Calculated properties

[HSE] interstitial H near the interface of Al2O3 on Si(001), 0.5 Å into the amorphous Al2O3 from interface 1, the upper (001) face of Si against Al2O3, bonded to 1 O at charge +1, bonded to 1 Al at charge -1 (remark: one site in one model; one charge is only metastable; its rebonding leaves an atom further out short of a bond; its depth differs with its charge; this method missed its lab check): transition level above valence band of Si (+1/0) = 1.14 eV, transition level below conduction band of Si (+1/0) = -0.01 eV, transition level above valence band of amorphous Al2O3 (+1/0) = 3.37 eV, transition level below conduction band of amorphous Al2O3 (+1/0) = 2.07 eV
[r2SCAN+rVV10] WZ Al0.86Sc0.14N(0001) between N-terminated MoN(0001) plates with no voltage across them, 8 cation layers thick, ordered alloy with zigzag minority-cation chains, NiAs-type MoN strained to match the film, abrupt interfaces, single domain (remark: this method missed its lab check; an electrode reconstructed; sensitive to spin; includes any change in the interface's bonding): change in the electron barrier on polarization switching (pointing away from the electrode minus toward it) = -0.73 eV, effective screening length = -0.025 Å
[r2SCAN+rVV10] Ru(0001)-(2×2) with 0.25 ML of O in hcp sites, N atom (bonded to 2 C and Hf; N-C 1.45 to 1.46 Å, N-Hf 2.06 Å) of intact adsorbed Hf(NEt2)4, surface coverage 0.57 nm⁻²: height above the adsorbate-free surface's top heavy atom = 4.4 Å
[r2SCAN+rVV10] one Hf atom on a free-standing 1H-MoTe2 monolayer with a top-bottom Te vacancy pair at the closest possible separation, adatom at its binding site (remark: this method missed its lab check): distance from the sheet's mid-plane = 1.88 Å
[HSE] tetragonal barium metatitanate [P4mm], Pb_Ba, Δμ_i = 0 for all elements, relative to the elemental phases (remark: the perfect host is probably unstable at 0 K; not checked against measurements): formation energy with Fermi level in mid gap = 4.32 eV, most stable charge with Fermi level in mid gap = 0.00 e, formation energy with Fermi level at valence band top (charge 0) = 4.32 eV
[ωB97X-D3(BJ)] transition state of the gas-phase ligand exchange Ir(acac)(CO)2 + AlH(CH3)2 → IrH(CO)2 + Al(acac)(CH3)2, singlet path, step 1 of 2; acac: acetylacetonate: Al-O distance (bond that the reaction forms) = 1.91 Å, Al-O Mayer bond order (bond that the reaction forms) = 0.49
[r²SCAN] amorphous In-Ga oxide (In:Ga = 1:2), In atom (bonded to 5 O; 3.91 Å from the defect) at an O vacancy (charge +2; the missing O was bonded to 2 In and 2 Ga; nearest metals Ga at 2.3 Å, In at 2.4 Å, Ga at 2.4 Å, In at 2.4 Å and Ga at 3.3 Å) (remark: not checked against measurements; a learned potential made the glass; without the cell's charged background, about 0.2 eV higher per unit of positive charge; with the core hole its sign may differ): initial-state In 1s binding-energy shift (relative to its element's mean in the defect-free film) = 0.66 eV, initial-state In 1s binding-energy shift (relative to the same atom without the defect) = 0.03 eV
[transition-state theory with Eckart tunneling on PW6B95-D3(BJ)//ωB97X-D3(BJ)] the gas-phase protolysis Al(C2H5)(OH)2 + H2O → Al(OH)3 + C2H6 (remark: the same calculation in ωB97M-V missed its lab check on rates): log10 of the rate constant in cm³ molecule⁻¹ s⁻¹ (100 °C, high-pressure limit) = -13.4, log10 of the rate constant in cm³ molecule⁻¹ s⁻¹ (200 °C, high-pressure limit) = -13.4, log10 of the rate constant in cm³ molecule⁻¹ s⁻¹ (300 °C, high-pressure limit) = -13.3, log10 of the rate constant in cm³ molecule⁻¹ s⁻¹ (400 °C, high-pressure limit) = -13.2
[r²SCAN] baddeleyite-type hafnium(IV) oxide, Sr_Hf-v_O complex, q = 0, 3-fold coordinated O site, host O–Hf bond lengths 2.04–2.14 Å: Bader charge of O (one atom 5.0 Å from the defect's centre) = -1.33 e
[r²SCAN] interstitial H at the interfaces of SiO2 with both polar surfaces of 4H-SiC, 3.1 Å into the amorphous SiO2 from interface 2, the C face, (000-1), of 4H-SiC against SiO2, bonded to 1 O at charge +1, bonded to 1 O at charge -1, Fermi level at the VBM of 4H-SiC, against H2 molecules (remark: one site in one model; its rebonding leaves an atom further out short of a bond; not checked against measurements): formation energy (charge +1) = -1.20 eV
[binary-encounter-Bethe (BEB) theory on G0W0 levels//ωB97X-D3(BJ)] gaseous Fe(NO)2, name: dinitrosyliron (remark: not checked against measurements; spin-contaminated): peak total electron-impact ionization cross section = 10.4 Å², electron energy at the peak of the ionization cross section = 98 eV
[dielectric-dependent r2SCAN hybrid on r2SCAN geometries] ZnS [F-43m], S on Zn's site at the S core of the 30° Shockley partial, Burgers vector 1/6⟨112⟩, line along ⟨110⟩, glide plane (111), core structure: glide set, unreconstructed, one defect per 15.2 Å of line (remark: the same calculation in r2SCAN missed its lab check in Si; the clean core has a lower form, which was corrected for; the core shifts or is rebuilt, so it depends on the defects' spacing): binding energy to the dislocation (positive if they attract, charge 0) = 1.41 eV
[ωB97M-V/SMD//B3LYP-D4 with 12 explicit outer waters] ligand substitution reaction [Ir(H2O)6]³⁺ + C3H4N2 → [Ir(C3H4N2)(H2O)5]³⁺ + H2O in water, ligand, in any protonation state: imidazole (remark: this method missed its lab check; the method's mean absolute error on like measurements is 2.5 log units; a structure keeps a stray imaginary mode): log10 of the binding constant at 25 °C = 12.1, standard Gibbs energy of reaction at 25 °C = -69.0 kJ/mol
[ωB97M-V/SMD//B3LYP-D4] Si–O bond cleavage in SiF3-OHf(OH)3 (hafnium silicate cluster model) by HF2⁻ in aqueous solution, with 3 extra explicit water molecules and 1 M etchant, via an associative route (remark: this method missed its lab check; the change with temperature is unreliable; the metal has fewer neighbors than in many solids, so may react far more easily than its film; the metal may hold too few waters; forms with a further bridge, which can be much lower, were left out): Gibbs energy barrier at 80 °C (largest rise from the reactants or any minimum reached first) = 54.9 kJ/mol, log10 of the Eyring rate per bond in s⁻¹ (80 °C, 1 mol/L of etchant) = 4.7
[r²SCAN] Sn at the coincidence interface of Ru(0001) with N-terminated TiN(111), one solute atom per 1.01 nm², matched at 16:13 surface cells, rotated by 13.9°, TiN strained by 0.3% and 0.3% (remark: this method missed its lab check; an idealized interface, with no sites tried inside the TiN): Rice-Wang change in the work of separation per solute atom (negative if embrittling) (solute on the TiN fracture surface) = -2.19 eV, change in the work of separation per area (solute on the TiN fracture surface) = -0.35 J/m²
[LC-ωPBE-D3(BJ)/SMD//B3LYP-D4] aqueous-phase Si–O bond scission in the SiO2 model cluster Si(OSiH3)3-OH by H2O with the assistance of H2PO4⁻, with 3 extra explicit water molecules and 1 M etchant, via an associative route (remark: this method missed its lab check): Gibbs energy of the fourth transition state relative to the separated reactants (Si-O breaks, 25 °C) = 58.8 kJ/mol, Gibbs energy of the product complex relative to the separated reactants (25 °C) = 20.0 kJ/mol
[HSE06 on r2SCAN geometries] an extra Ni atom in amorphous AlN, charge 0, mean over cells (remark: not checked against measurements; a learned potential made the glass; an electronic state is unsure; a lower path may be missing): barrier to migrate 10 Å from its lowest site = 2.69 eV
[ωB97X-D3(BJ) (ωB97X-V for some structures)] bimolecular gas-phase exchange WH(O)F3 + AlH3 → WH2(O)F2 + AlH2F: activation entropy at 298 K and 1 bar (from separated reactants, singlet path) = -148.3 J/(mol K), zero-point contribution to the activation enthalpy (from separated reactants, singlet path) = 11.4 kJ/mol
[LAK on r2SCAN geometries] non-crystalline Ga-Zn oxide of metal composition Ga:Zn = 1:5, Zn atom (with a share of the trapped electrons; neighbours O at 2.02, 2.02 and 2.07 Å; nearest metal Ga at 2.44 Å; 1.59 Å from the defect) at an O vacancy (charge 0; the missing O was bonded to 1 Ga and 3 Zn; nearest metals Ga at 1.5 Å, Zn at 1.6 Å, Zn at 2.7 Å, Zn at 2.8 Å and Zn at 3.1 Å) (remark: such values missed their lab check; a learned potential made the glass): quadrupole coupling C_Q of ⁶⁷Zn = -18.1 MHz, field-gradient asymmetry η = 0.39
[ωB97M-V//ωB97X-D3(BJ)] the gas-phase protolysis Sc(Me-amd)Cp2 + HCl → Sc(Me-amd)CpCl + CpH, Me-amd: N,N'-dimethylacetamidinate: Eckart tunneling factor at the highest transition state (100 °C) = 1.8, Eckart tunneling factor at the highest transition state (200 °C) = 1.5, Eckart tunneling factor at the highest transition state (300 °C) = 1.3, Eckart tunneling factor at the highest transition state (400 °C) = 1.2
[rev-vdW-DF2//r2SCAN+rVV10] clean AlN(10-10), neutral S atom on N's site, 1.23 nm² cell (remark: r2SCAN+rVV10 missed its lab check; the reference's carrier lies at the surface, so it depends on that one's depth): segregation energy from the sixth atomic layer to the top atomic layer (negative if favourable) = -3.08 eV, segregation energy from the sixth atomic layer to the second atomic layer (negative if favourable) = -0.92 eV, segregation energy from the sixth atomic layer to the third atomic layer (negative if favourable) = -0.75 eV, segregation energy from the sixth atomic layer to the fourth atomic layer (negative if favourable) = -0.28 eV
[LC-ωPBE-D3(BJ)/SMD//B3LYP-D4] aqueous reaction of water with the GeO model cluster Ge(OH)-OGeOH that breaks the Ge–O bond, +3 explicit H2O, pure H2O, associative (remark: this method missed its lab check): Gibbs energy of the reactant complex relative to the separated reactants (25 °C) = 21.8 kJ/mol, Gibbs energy of the first intermediate relative to the separated reactants (adduct, 25 °C) = -11.2 kJ/mol, Gibbs energy of the second transition state relative to the separated reactants (3 H transfers, 25 °C) = 18.8 kJ/mol, Gibbs energy of the second intermediate relative to the separated reactants (adduct, 25 °C) = -9.0 kJ/mol, Gibbs energy of the third transition state relative to the separated reactants (Ge-O forms and Ge-O breaks, 25 °C) = 9.6 kJ/mol, Gibbs energy of the product complex relative to the separated reactants (25 °C) = -3.1 kJ/mol
[r²SCAN] amorphous In-Ga-Zn oxide (In:Ga:Zn = 1:3:2), O atom (bonded to 3 Ga; 2.83 Å from the defect) at an O vacancy holding one H (charge +1; as H on metal; the missing O was bonded to 3 Ga; nearest metals Ga at 1.8 Å, Ga at 1.8 Å, Ga at 3.3 Å, Ga at 3.4 Å and Ga at 3.4 Å) (remark: not checked against measurements; a learned potential made the glass; without the cell's charged background, about 0.2 eV higher per unit of positive charge; with the core hole its sign may differ): initial-state O 1s binding-energy shift (relative to its element's mean in the defect-free film) = 0.42 eV, initial-state O 1s binding-energy shift (relative to the same atom without the defect) = -0.16 eV
[r2SCAN+rVV10] Pbca HfO2 doped with 6.25% La on the cation sublattice, with 1.56% charge-compensating plus 1.56% uncompensated vacancies on the O sublattice, cell and ions relaxed to zero stress, single Hf30La2O62 SQS cell: effective coordination number of La = 6.1, mean bond length of La = 2.410 Å, effective coordination number of Hf = 6.7, mean bond length of Hf = 2.132 Å, effective coordination number of O = 3.4, mean bond length of O = 2.135 Å
[optB88-vdW//rev-vdW-DF2] H adsorbed as a single atom on CoAl(110) with Al/Co termination and 3.3 CH2CHCH2 units per nm² preadsorbed, cell cross-section 0.91 nm^2 (remark: the same calculation in rev-vdW-DF2 missed its lab check on clean surfaces): formation energy (against H2(g)) = -0.75 eV, change in adsorption energy from the clean surface (positive if weaker) = -0.08 eV
[LDA on r2SCAN+rVV10 geometries] a shorted capacitor of polar (Pca21) Hf0.5Zr0.5O2 (001) between RuAl(110) electrodes, 8 cation planes thick, ordered alloy, CsCl-type RuAl strained to fit the film, abrupt single-domain model, polarization counted from cubic fluorite, with 1/2 O removed for each outermost cation at its top interface, polarized toward the top interface (remark: not checked against measurements): out-of-plane electric field in the film (negative if it opposes the polarization) = -0.2 MV/cm
[rev-vdW-DF2 on r2SCAN+rVV10 geometries] a-HfAl2O5, one N2 molecule, at the bottleneck of one simulation cell, centered 1.89 Å from the nearest atom of the unperturbed glass, shortest guest–host contact N···O 2.03 Å (remark: not checked against measurements; a learned potential made the glass; for the intact gas, which may also react with the glass; the gas reacts beyond the saddle; the gas is partly an ion, which semilocal DFT favours; a lower path may be missing): barrier to permeation (highest point of the easiest path through the glass, relative to the free gas) = 5.39 eV, barrier to diffusion (highest point of the easiest path through the glass, relative to the lowest site) = 4.49 eV
[GGA-PBEsol] hydroxyl-covered α-Al2O3(0001) with terminal OH at 5.1/nm² and bridge-bonded OH at 5.1/nm², band of the bend of OH bonded to Al (one mode per cell), supercell cross-section 1.4 nm² (remark: not checked against measurements; rough, from few k-points): infrared intensity (per cell, summed over both in-plane directions) = 590 km/mol
[HSE06 on r2SCAN geometries] a-InGaZnO (In:Ga:Zn = 1:4:1), O atom (bonded to 1 In, 1 Ga and 1 Zn at 1.80 to 2.09 Å), pristine, quenched model 7 (remark: such values missed their lab check; a learned potential made the glass): quadrupole coupling C_Q of ¹⁷O = -5.89 MHz
[r²SCAN] a-InGaZnO (In:Ga:Zn = 3:1:1), In atom (bonded to 5 O; 3.37 Å from the defect) at an O vacancy (charge +2; the missing O was bonded to 3 In and 1 Zn; nearest metals In at 2.5 Å, In at 2.6 Å, Zn at 2.7 Å, In at 2.9 Å and In at 3.4 Å) (remark: not checked against measurements; a learned potential made the glass; without the cell's charged background, about 0.2 eV higher per unit of positive charge; with the core hole its sign may differ): initial-state In 1s binding-energy shift (relative to its element's mean in the defect-free film) = 0.24 eV, initial-state In 1s binding-energy shift (relative to the same atom without the defect) = 0.03 eV
[transition-state theory with Eckart tunneling on r2SCAN-D4//ωB97X-D3(BJ)] the gas-phase protolysis BBr2OCH3 + CH3OH → BBr(OCH3)2 + HBr (remark: the same calculation in ωB97M-V missed its lab check on rates): log10 of the rate constant in cm³ molecule⁻¹ s⁻¹ (100 °C, high-pressure limit) = -14.4, log10 of the rate constant in cm³ molecule⁻¹ s⁻¹ (200 °C, high-pressure limit) = -14.5, log10 of the rate constant in cm³ molecule⁻¹ s⁻¹ (300 °C, high-pressure limit) = -14.6, log10 of the rate constant in cm³ molecule⁻¹ s⁻¹ (400 °C, high-pressure limit) = -14.6
[r2SCAN+rVV10] (101) face of α-cristobalite (SiO2) bearing 4.9 single silanols (≡Si–OH) per square nanometre, reaction O-SiH2(NEt2)* + H2O → O-SiH(NEt2)(OH)* + H2 (co-reactant's ligand exchange; following O-H* + SiH2(NEt2)2 → O-SiH2(NEt2)* + HNEt2; the grafted Si is bonded to one O of the surface), slab area 1.63 nm² per cell: highest occupied level of the slab (after the step, with any gaseous product gone, relative to vacuum) = -5.93 eV, lowest unoccupied level of the slab (after the step, with any gaseous product gone, relative to vacuum) = -1.01 eV, change in the cell's outward dipole (after the step, with any gaseous product gone, from the surface before the step) = 0.02 e Å